Calculated properties

AlN, germanium-on-nitrogen substitution (GeN), charge +1, spin 1, about Cs symmetry, nucleus: Al with 4 N at 1.86 to 2.28 Å and 1 Ge at 2.42 Å, 2.42 Å from the atom with the most spin by PBEsol on HSE06 geometries (remark: the isotropic part lacks core polarization) => isotropic hyperfine parameter a for ²⁷Al 0.50 MHz, ²⁷Al anisotropic hyperfine constant b (A∥ = a + 2b) 5.99 MHz
electron-induced loss of a singly charged oxygen cation from gas-phase (COF)₂ leaving neutral CFCFO and 2 free electrons, parent molecule: oxalyl fluoride by CCSD(T)//ωB97X-D3(BJ) (remark: a ground state's spin is unsure) => Eth (thermochemical, 0 K) 21.15 eV
Ag (Fm3̄m), off-center O on the Ag site by DFT-r2SCAN (remark: not checked against measurements) => ΔEf relative to the most stable O site 0.44 eV
fluorinated rutile SnO2(110), with 4.7 terminal F and 4.7 bridging F per nm², etch step *SnF + HCl(g) → *SnF-Cl + H (on 1 F) (HCl splitting its H-Cl bond), 1.29 nm² cell by r²SCAN+rVV10 (remark: sensitive to the slab's thickness) => Bader charge of the reacting O at the TS -1.29 e, Bader charge of the reacting Sn at the TS 2.58 e, Bader charge of the reacting Cl at the TS -0.41 e, Bader charge of the reacting H at the TS 0.50 e
amorphous In-Ga-Zn oxide (In:Ga:Zn = 2:2:1), In atom (neighbours O at 2.07, 2.11, 2.11, 2.22 and 2.22 Å; nearest metal Ga at 3.27 Å; 2.59 Å from the defect) at interstitial H (charge +1; as a hydroxyl; nearest metals In at 2.6 Å, In at 2.8 Å, In at 2.9 Å, In at 3.0 Å and Ga at 3.1 Å) by HSE06 ΔSCF on r²SCAN geometries (remark: not checked against measurements; a learned potential made the glass; without the cell's charged background, about 0.2 eV higher per unit of positive charge) => In 3d core-level binding energy shift relative to the In average in the defect-free film 0.46 eV
SiO₂/strained-Si₀.₇₅Ge₀.₂₅(001) (in-plane lattice constant of Si), Si atom (bonded to 3 O at 1.61 to 1.64 Å and 1 Si at 2.41 Å; 1.2 Å from the defect's centre; 3.3 Å into the amorphous SiO2 from the interface) at an O vacancy (charge 0; 2.7 Å into the amorphous SiO2 from the interface) in a stack by r²SCAN ΔSCF on HSE06 geometries (remark: atoms' shifts narrowly missed their lab check; one small model of the interface; the alloy is an ordered stand-in; the frozen core made Si's shifts 12% too large in test molecules) => Si 2p core-level shift relative to the same atom in the defect-free structure -0.77 eV
amorphous In-Ga-Zn-O (In:Ga:Zn = 4:2:3), In atom (bonded to 5 O at 2.10 to 2.16 Å), defect-free, melt-quenched sample 6 by LAK on r²SCAN geometries (remark: such values missed their lab check, which had only other elements; a learned potential made the glass; the sign means little, as η is near 1) => quadrupole coupling constant C_Q of ¹¹⁵In -114 MHz
amorphous HfO2 with 6.7 OH per nm², HfCl4 adsorbed on a full inhibitor layer of ethanol (bound by EtOH + OH* → C2H5O* + H2O; 5.9 per nm²), 1.19 nm² cell, gas at 10 Pa by transition-state theory on rev-vdW-DF2//r²SCAN+rVV10 (remark: not checked against measurements; one patch of a glass that a learned potential made; with estimated vibrations) => log10 θeq of the intact molecule at 250 °C, neglecting reactions -8.8
gaseous SiH(OH)2, name: hydridodihydroxosilicon by binary-encounter-Bethe (BEB) theory on Hartree-Fock orbitals with an ωB97M-V threshold (remark: not checked against measurements) => σ_ion (total, electron impact, 10 eV) 0.267 Å², σ_ion (total, electron impact, 12 eV) 0.515 Å², σ_ion (total, electron impact, 15 eV) 0.924 Å², σ_ion (total, electron impact, 20 eV) 2.19 Å², σ_ion (total, electron impact, 30 eV) 4.29 Å², σ_ion (total, electron impact, 50 eV) 6.13 Å²
methyl-terminated amorphous SiO₂ with residual OH (2.8 Si-CH₃ and 1.4 OH per nm²), a model of SiOCH, reaction O-H* + SiMe2(NMe2)2 → O-SiMe2(NMe2)* + HNMe2 (SiMe2(NMe2)2 = bis(dimethylamino)dimethylsilane), at a gas pressure of 10 Pa, in a 1.45 nm² simulation cell by transition-state theory on r²SCAN+rVV10 (remark: this method missed its lab check on sticking probabilities; one patch of a glass that a learned potential made; the slab may have a lower form) => log10 of the site-normalised net rate (s⁻¹) at 150 °C, parallel reactions not considered -0.7, log10 of the site-normalised net rate (s⁻¹) at 250 °C, parallel reactions not considered -1.2, log10 of the site-normalised net rate (s⁻¹) at 350 °C, parallel reactions not considered -1.5, log10 of the site-normalised net rate (s⁻¹) at 450 °C, parallel reactions not considered -1.7
electron-induced loss of a singly charged fluorine cation from gas-phase SiOF leaving neutral SiO and 2 free electrons by B2GP-PLYP-D3(BJ)//ωB97X-D3(BJ) (remark: not checked against measurements) => Eth (thermochemical, 0 K) 20.95 eV
V_O + NH complex near the a-SiO₂/a-InGaZnO₄ interface, 6.4 Å into the a-InGaZnO₄ from interface 1 by HISS (remark: one site in one model; the passivant doesn't stay bonded at the defect; includes a wider rearrangement of the stack; an unsure charge correction; the same calculation in HSE06 missed its lab check) => thermodynamic charge-state transition energy (+4/+3) measured from the valence band top of amorphous InGaZnO₄ 1.51 eV, thermodynamic charge-state transition energy (+3/0) measured from the valence band top of amorphous InGaZnO₄ 2.33 eV
amorphous In-Ga oxide (In:Ga = 3:1), In atom (bonded to 6 O; 3.91 Å from the defect) at interstitial H (charge +1; as a hydroxyl; nearest metals In at 2.7 Å, In at 2.8 Å, In at 2.8 Å, Ga at 3.0 Å and In at 3.2 Å) by LAK on r²SCAN geometries (remark: such values missed their lab check, which had only other elements; a learned potential made the glass; includes a lasting rearrangement of the glass) => quadrupole coupling constant C_Q of ¹¹⁵In -228 MHz
Si DB with Si_2O backbonding near the interface of HfO₂/SiO₂/Si(001), 0.6 Å into the Si from interface 1, the upper (001) face of Si against SiO2, total charge 0, reaction: Si• + H2O → Si-OH + H by DFT-r2SCAN (remark: one path at one site in one model; the released atom ends up bonded, not free; an end point may not be fully relaxed; only H's modes are counted; not checked against measurements) => ZPE correction to Ea,fwd with ordinary hydrogen (protium) -0.208 eV, zero-point energy of the transition state minus that of the reactant state, with deuterium -0.147 eV, ZPE correction to the reverse activation energy (H) -0.058 eV, ΔZPE of the reverse barrier with deuterium -0.041 eV, zero-point energy contribution to ΔE of reaction, with hydrogen -0.150 eV, reaction-energy shift from zero-point motion for ²H -0.106 eV
gaseous Pt(acac)2, name: bis(acetylacetonato)platinum by ωB97M-V//ωB97X-D3(BJ) => proportion of Pt 5d character in the vertically ionised molecular orbital 47 %, proportion of O 2p character in the vertically ionised molecular orbital 31 %, proportion of C 2p character in the vertically ionised molecular orbital 21 %, √⟨r²⟩ of the orbital emptied upon vertical ionization 2.1 angstrom
Ru(0001), with a quarter layer of O in hcp hollows (2×2), Cl atom (bonded to H, and to Ru of the surface; donating an H bond to O) of intact adsorbed HCl, coverage 0.99 per nm² by r²SCAN+rVV10 (remark: at best metastable, as a reacted form is lower) => Cl-H bond distance 1.32 angstrom, length of the Cl-Ru bond to the substrate 2.56 angstrom, H···O distance of the donated hydrogen bond 1.92 angstrom, perpendicular height above the outermost heavy atom of the adsorbate-free substrate 1.4 angstrom
gas-phase reaction SiH3(NMe2) + H2O → SiH3(OH) + HNMe2 by transition-state theory on PBE0-D3(BJ) (remark: not checked against measurements; the barrier from the reactants' complex may be much higher) => base-10 logarithm of the per-molecule reaction rate in s⁻¹ at 200 °C and p(co-reactant) = 100 Pa -4.3, base-10 logarithm of the per-molecule reaction rate in s⁻¹ at 300 °C and p(co-reactant) = 100 Pa -3.2, base-10 logarithm of the per-molecule reaction rate in s⁻¹ at 400 °C and p(co-reactant) = 100 Pa -2.4
amorphous In-Ga-Zn-O (In:Ga:Zn = 3:1:2), In atom (bonded to 4 O and 1 H; to 5 O without the defect; 2.16 Å from the defect) at an O vacancy holding one H (charge +1; as H on metal; the missing O was bonded to 2 In and 1 Ga; nearest metals Ga at 1.8 Å, In at 2.2 Å, In at 2.4 Å, Ga at 3.4 Å and Zn at 3.5 Å) by HSE06 on r²SCAN geometries (remark: such values missed their lab check, which had only other elements; a learned potential made the glass; the sign means little, as η is near 1) => quadrupole coupling constant C_Q of ¹¹⁵In 144 MHz
gaseous CoCl(CO)3, name: tricarbonylchlorocobalt by r²SCAN-D4//ωB97X-D3(BJ) (remark: a ground state's spin is unsure) => Eel(S = 0) − Eel(S = 1) 0.27 eV
reaction Al(C2H5)2(acac)* → Al(C2H5)2* + acac* on Al-terminated θ-CuAl2(001), acac: acetylacetonate by optB88-vdW//rev-vdW-DF2 (remark: the same calculation in rev-vdW-DF2 missed its lab check; the surface itself rearranges; DFT didn't follow the whole path) => activation energy (Ea) relative to the adsorbed reactant state 1.01 eV, transition-state energy relative to the gas-phase reactant -1.21 eV
gas-phase conversion of SiBr₄ to SiBr₃OCHO via protonolysis by HCOOH with release of HBr by ωB97X-D3(BJ) => Si-O distance (new bond, first product) 1.66 angstrom, Si-O Mayer BO (bond formed, product 1) 1.17, partial atomic charge (Hirshfeld) on Si in product 1 0.34 e, H-Br bond length in the second product (bond formed by the reaction) 1.42 angstrom, H-Br Mayer BO (bond formed, product 2) 0.99
GaN(0001), with three F for every four top Ga atoms, surface F atom (bonded to Ga; level with the surface's top heavy atom; one of 3 alike) by PBEsol ΔSCF on r²SCAN+rVV10 geometries (remark: its lab check passed, but had no case like this; the slab has an unscreened polarization field) => F 1s photoelectron peak position on a vacuum-referenced binding-energy scale calibrated with one experimental line 690.44 eV
gadolinium and tantalum co-doped ZrO₂, monoclinic P21/c polymorph, 3.12% and 3.12% of cation sites respectively, cell and ions relaxed to zero stress, single Zr₃₀GdTaO₆₄ SQS cell by r²SCAN+rVV10 => mean Born effective charge on Gd atoms 4.02 e, mean Born effective charge on Zr atoms 5.31 e, mean Born effective charge on Ta atoms 6.30 e, mean Born effective charge on O atoms -2.65 e
AlB2-type TaB₂ (P6/mmm) by rev-vdW-DF2 => highest phonon wavenumber, LO-TO splitting not included 796 1/cm, ZPE 0.084 eV/atom, molar vibrational entropy at 298 K (per mole of formula units) 48.9 J/(mol K)
gaseous SbBr3, name: antimony tribromide by ωB97M-V//ωB97X-D3(BJ) => Sb 5p character of the excess-electron orbital in the relaxed anion 73 %, Br 4p character of the excess-electron orbital in the relaxed anion 25 %, root-mean-square (RMS) radius of the orbital occupied by the extra electron in the geometry-optimized anion 2.1 angstrom
amorphous indium zinc oxide with an atomic In:Zn ratio of 2:1, Zn atom (bonded to 5 O at 1.96 to 2.07 Å), defect-free, melt-quenched sample 2 by LAK on r²SCAN geometries (remark: such values missed their lab check; a learned potential made the glass) => C_Q (e²qQ/h) of ⁶⁷Zn -11.4 MHz
the aqueous cleavage of the Si-O bond of Si(OH)3-OB(OH)3⁻ (a cluster model of borosilicate glass) by H3PO4, 3 further explicit waters, etchant at 1 mol/L, associative path by LC-ωPBE-D3(BJ)/SMD//B3LYP-D4 (remark: this method missed its lab check; the change with temperature is unreliable) => per-bond log10 TST rate (rate in s⁻¹) for 1 M etchant at T = 80 °C 4.1, per-bond log10 TST rate (rate in s⁻¹) for 1 M etchant at T = 160 °C 3.5
short-circuited TaN(111)/Pca2_1-Hf₀.₅Zr₀.₅O₂(001)/TaN(111) heterostructure with each electrode terminated by its Ta plane, single-domain ordered-alloy slab with 6 cation planes, rock-salt-structured TaN strained to match it, abrupt contacts, P = 0 for cubic fluorite by spin-polarized r²SCAN+rVV10 on geometries relaxed without spin (remark: the same calculation in r2SCAN+rVV10 missed its lab check; the film is so thin that its interfaces distort its middle; an electrode reconstructed; includes any change in the interface's bonding) => ferroelectric modulation of the electron barrier height (polarisation away from minus towards the electrode) -0.56 eV
N_O in a-Ga₂O₃, on a threefold-coordinated O site with Ga neighbors at 1.85, 1.85 and 1.96 Å in the pristine host by DD-PBE0 (remark: a learned potential made the glass; not checked against measurements, and a related check on crystals missed; one site in one model) => O vacancy filling energy relative to ½N₂ (q = 0 empty, q = -1 filled, EF at the CBM, negative if exothermic) -0.41 eV, O vacancy filling energy relative to ½N₂ (q = +2 empty, q = -1 filled, EF at the CBM, negative if exothermic) -2.81 eV
regular O site near the interface between amorphous In₃GaZn₂O₈ and amorphous HfO₂ on top of it, 1.6 Å into the amorphous In3GaZn2O8 from interface 2, total charge +1, reaction: O-H → H on another O, sought towards the channel's middle by DFT-HSE06 (remark: one path at one site in one model; the reactants have a lower arrangement; the products have a lower arrangement; not checked against measurements) => ΔE = E_final − E_initial 0.31 eV
(101)-oriented TiO₂/SnO₂ superlattice in the rutile structure, 1/1 cation-layer stacking, stress-free by r²SCAN+rVV10 (remark: not checked against measurements) => formation energy from 0.5 rutile TiO₂ and 0.5 rutile SnO₂ 115.2 meV per formula unit
[Cr(C₂H₃N₃)(H₂O)₅]3+ = [Cr(C₂H₃N₃)(OH)(H₂O)₄]2+ + H+ (aqueous), ligand, in any protonation state: 1,2,4-triazole by PBE0-D3(BJ)/SMD//B3LYP-D4 with 12 explicit outer waters (remark: the same calculation in ωB97M-V/SMD missed its lab check; the method's mean absolute error on like measurements is 2.2 log units) => acidity constant pK_a at 25 °C 4.5